Computed values

| Formula | Symmetry | System | Theory | Result |
|---|---|---|---|---|
| WMoO6 | Pmc21 | sheet, 2 layers | HSE06@PBE | theoretical bandgap energy 2.23 eV |
| rhombohedral Ge9Si | R3m, rhombohedral | - | GFN1-xTB (tight binding) | C33 124.4 GPa; C44 31.12 GPa |
| rhombohedral Zr3HfN4 | R-3m, rhombohedral | neutral Zr-on-Hf antisite, 32-atom supercell | PBEsol | density of states within about 0.4 eV of the Fermi energy 0.305 states/eV per atom |
| rhombohedral TaLaMg2O6(11-20) | R-3, rhombohedral | 8.4 Å thick layer | MACE-MPA-0+D3(BJ) (machine-learned potential) | surface formation energy 1.14 J/m2 |